| formula | case | functional | remark | ⁶⁷Zn quadrupole coupling constant (C_Q) [MHz] |
|---|---|---|---|---|
| amorphous InGaZnO4 generated with a cooling rate of 3 K/ps | Zn atom (bonded to 4 O; 3.17 Å from the defect) at an O vacancy holding one H (charge +1; as H on metal; the missing O was bonded to 1 In, 1 Ga and 2 Zn; nearest metals Zn at 1.7 Å, Zn at 1.8 Å, Ga at 2.1 Å, In at 3.0 Å and Zn at 3.2 Å) | HSE06 on r2SCAN geometries | such values missed their lab check; a learned potential made the glass; includes a lasting rearrangement of the glass | 20.1 |